According to B2GP-PLYP-D3(BJ)//ωB97X-D3(BJ), the gas-phase ion-pair formation e⁻ + Si(CF3) → Si⁺ + CF3⁻ + e⁻ (remark: not checked against measurements) has a thermochemical threshold at 0 K of 9.10 eV.

At the PBE0-D3(BJ)//ωB97X-D3(BJ) level, the gas-phase dissociative ionization e⁻ + SiH2(OEt) → SiH(OEt) + H⁺ + 2 e⁻ (remark: not checked against measurements) shows a thermochemical threshold at 0 K of 16.02 eV.

According to ωB97M-V//ωB97X-D3(BJ), H⁺ fragment ion production via e⁻ + ZrH3(SH) → ZrH2(SH) + H⁺ + 2e⁻ in the gas phase (remark: not checked against measurements) has a thermochemical threshold at 0 K of 16.50 eV.

At the B2GP-PLYP-D3(BJ)//ωB97X-D3(BJ) level, the electron-induced heterolytic cleavage GaH2I → GaH2⁺ + I⁻ in the gas phase (remark: not checked against measurements) shows a thermochemical threshold at 0 K of 7.36 eV.

At the B2GP-PLYP-D3(BJ)//ωB97X-D3(BJ) level, the gas-phase dissociative ionization e⁻ + SeBr2 → SeBr + Br⁺ + 2 e⁻ (remark: not checked against measurements) shows a thermochemical threshold at 0 K of 13.62 eV.

At the r2SCAN-D4//ωB97X-D3(BJ) level, the electron-induced heterolytic cleavage AlHI2 → AlI2⁺ + H⁻ in the gas phase (remark: not checked against measurements) shows a thermochemical threshold at 0 K of 9.83 eV.

At the ωB97M-V//ωB97X-D3(BJ) level, the gas-phase dissociative ionization e⁻ + MoBr(CO) → Mo(CO)⁺ + Br + 2 e⁻ (remark: not checked against measurements) shows a thermochemical threshold at 0 K of 10.36 eV.

According to CCSD(T)//ωB97X-D3(BJ), the gas-phase dissociative ionization e⁻ + dmap → (CH3)2NCH2CHCH3⁺ (rearranged) + O + 2 e⁻ (parent molecule: 1-dimethylamino-2-propoxyl radical) (remark: not checked against measurements) has a thermochemical threshold at 0 K of 8.73 eV.

At the r2SCAN-D4//ωB97X-D3(BJ) level, the gas-phase dissociative ionization e⁻ + Al(NEt2) → Al + NEt2⁺ (rearranged) + 2 e⁻ (remark: not checked against measurements) shows a thermochemical threshold at 0 K of 8.74 eV.

At the PBE0-D3(BJ)//ωB97X-D3(BJ) level, the gas-phase dissociative ionization e⁻ + TiCl4(PMe3) → TiCl3(PMe3) + Cl⁺ + 2 e⁻ (remark: not checked against measurements) shows a thermochemical threshold at 0 K of 16.19 eV.

According to ωB97M-V//ωB97X-D3(BJ), the electron-induced heterolytic cleavage MnH(CO)4 → Mn(CO)4⁺ + H⁻ in the gas phase (remark: not checked against measurements; far from the other functionals; a ground state's spin is unsure) has a thermochemical threshold at 0 K of 8.59 eV.

At the ωB97M-V//ωB97X-D3(BJ) level, the gas-phase ion-pair formation e⁻ + Ta(NtBu)H2 → TaH2⁻ + NtBu⁺ (rearranged) + e⁻ (remark: not checked against measurements; a ground state's spin is unsure) shows a thermochemical threshold at 0 K of 11.39 eV.

According to PBE0-D3(BJ)//ωB97X-D3(BJ), the electron-induced heterolytic cleavage SnH2I2 → SnHI2⁺ + H⁻ in the gas phase (remark: not checked against measurements) has a thermochemical threshold at 0 K of 9.78 eV.

According to r2SCAN-D4//ωB97X-D3(BJ), the gas-phase dissociative ionization e⁻ + ZrF(NMe2)2 → Zr(NMe2)2⁺ + F + 2 e⁻ (remark: not checked against measurements) has a thermochemical threshold at 0 K of 12.38 eV.

At the ωB97M-V//ωB97X-D3(BJ) level, the gas-phase dissociative electron attachment e⁻ + AlMe2(NHMe) → AlMe(NHMe)⁻ + CH3 (remark: not checked against measurements) shows a thermochemical threshold at 0 K of 2.65 eV.

At the PBE0-D3(BJ)//ωB97X-D3(BJ) level, the gas-phase reaction e + SbCl2(SH) → SH⁺ + SbCl2 + 2e (remark: not checked against measurements) shows a thermochemical threshold at 0 K of 12.94 eV.

At the PBE0-D3(BJ)//ωB97X-D3(BJ) level, dissociative electron ionisation of an isolated NbO2 molecule into NbO⁺, atomic oxygen and 2 outgoing electrons (remark: not checked against measurements) shows a thermochemical threshold at 0 K of 13.53 eV.

At the ωB97M-V//ωB97X-D3(BJ) level, the gas-phase dissociative ionization e⁻ + GeH(NH2)2 → GeH(NH2)⁺ + NH2 + 2 e⁻ (remark: not checked against measurements) shows a thermochemical threshold at 0 K of 10.50 eV.

At the CCSD(T)//ωB97X-D3(BJ) level, dissociative ionization of gaseous SbOBr3 by electron impact to give rearranged SbOBr2⁺, neutral Br and 2 outgoing electrons (remark: not checked against measurements) shows a thermochemical threshold at 0 K of 11.02 eV.

At the PBE0-D3(BJ)//ωB97X-D3(BJ) level, the gas-phase dissociative electron attachment e⁻ + PhCOOH → C7H5O (SMILES O=[C]c1ccccc1) + OH⁻ (parent molecule: benzoic acid) (remark: not checked against measurements) shows a thermochemical threshold at 0 K of 3.04 eV.

At the CCSD(T)//ωB97X-D3(BJ) level, I⁺ fragment ion production via e⁻ + SiCl3I → SiCl3 + I⁺ + 2e⁻ in the gas phase (remark: not checked against measurements) shows a thermochemical threshold at 0 K of 13.32 eV.

According to ωB97M-V//ωB97X-D3(BJ), the Cl-loss channel forming RuOCl3⁻ in DEA to gaseous RuOCl4 (remark: not checked against measurements; unsure, as CCSD(T) disagrees) has a thermochemical threshold at 0 K of -2.69 eV.

According to r2SCAN-D4//ωB97X-D3(BJ), gas-phase negative ion formation via e⁻ + LuF2 → LuF + F⁻ (remark: not checked against measurements) has a thermochemical threshold at 0 K of 2.90 eV.

According to ωB97M-V//ωB97X-D3(BJ), the gas-phase ion-pair formation e⁻ + MgCp(NHMe) → MgCp⁻ + NHMe⁺ (rearranged) + e⁻ (remark: not checked against measurements) has a thermochemical threshold at 0 K of 8.12 eV.

According to r2SCAN-D4//ωB97X-D3(BJ), the gas-phase dissociative electron attachment e⁻ + PH(NHMe)2 → P(NHMe)2⁻ + H (remark: not checked against measurements) has a thermochemical threshold at 0 K of 2.72 eV.

According to r2SCAN-D4//ωB97X-D3(BJ), the gas-phase ion-pair formation e⁻ + Nb(NtBu) → Nb⁻ + NtBu⁺ (rearranged) + e⁻ (remark: not checked against measurements; an atom's spin-orbit lowering may be too small) has a thermochemical threshold at 0 K of 10.52 eV.

According to ωB97M-V//ωB97X-D3(BJ), the gas-phase ion-pair formation e⁻ + TiCpF → TiCp⁺ + F⁻ + e⁻ (remark: not checked against measurements) has a thermochemical threshold at 0 K of 8.83 eV.

According to ωB97M-V//ωB97X-D3(BJ), the gas-phase dissociative electron attachment e⁻ + SnH2Me → SnH2⁻ + CH3 (remark: not checked against measurements) has a thermochemical threshold at 0 K of 0.59 eV.

According to CCSD(T)//ωB97X-D3(BJ), the gas-phase dissociative ionization e⁻ + WF4 → WF3 + F⁺ + 2 e⁻ (remark: not checked against measurements; a ground state's spin is unsure) has a thermochemical threshold at 0 K of 22.78 eV.

According to CCSD(T)//ωB97X-D3(BJ), dissociative electron ionisation of an isolated CClBr3 molecule into CClBr2⁺, atomic bromine and 2 outgoing electrons has a thermochemical threshold at 0 K of 10.16 eV.

At the B2GP-PLYP-D3(BJ)//ωB97X-D3(BJ) level, the Y⁺ + O + 2e⁻ channel of gas-phase YO electron ionization (remark: not checked against measurements; a ground state's spin is unsure) shows a thermochemical threshold at 0 K of 13.34 eV.

According to r2SCAN-D4//ωB97X-D3(BJ), the gas-phase dissociative ionization e⁻ + NbCl → Nb⁺ + Cl + 2 e⁻ (remark: not checked against measurements; an atom's spin-orbit lowering may be too small) has a thermochemical threshold at 0 K of 11.58 eV.